{"compound": "SrNd2B15H2", "space_group": "I4/mmm", "method": "r2SCAN meta-GGA", "reflectance contrast between polarisations at 633 nm [points]": 7, "avg. imaginary dielectric constant from band-to-band transitions (800–2500 nm)": 14.1, "spectrally averaged (700–1350 nm) volume-normalised absorption of a small nanosphere in water [μm² per μm³]": 24.6, "spectrally averaged (400–700 nm) volume-normalised absorption of a small nanosphere in water [μm² per μm³]": 8.8}
{"compound": "Li1 N8 Ti6", "space_group": "Fm-3m", "method": "r2SCAN meta-GGA", "reflectance contrast between polarisations at 633 nm [points]": 0, "avg. imaginary dielectric constant from band-to-band transitions (800–2500 nm)": 2.0, "spectrally averaged (700–1350 nm) volume-normalised absorption of a small nanosphere in water [μm² per μm³]": 12.0, "spectrally averaged (400–700 nm) volume-normalised absorption of a small nanosphere in water [μm² per μm³]": 11.5}